Calculated properties

Compound, Theory, Remark, Harmonic free energy of adsorption at 10 Pa (200 °C) [eV], Harmonic free energy of adsorption at 10 Pa (300 °C) [eV], Harmonic free energy of adsorption at 10 Pa (400 °C) [eV]
Mo(110) with adsorbed SiBr3CH3, optB88-vdW//rev-vdW-DF2, the same calculation in rev-vdW-DF2 missed its lab check on binding energies, 0.20, 0.45, 0.70